Task: estimate the HSE06 result for the arsenic–nitrogen complex (As_C–N_C) in cubic diamond (C) (charge +1, spin 1/2, about Cs symmetry, nucleus: C with 3 C at 1.48 to 1.49 Å, with the most spin).
Answer: principal ¹³C hyperfine value (smallest in size) 96.6 MHz, principal ¹³C hyperfine value (middle in size) 97.5 MHz, principal ¹³C hyperfine value (largest in size) 313 MHz and core-polarization part of the isotropic ¹³C hyperfine coupling -86.4 MHz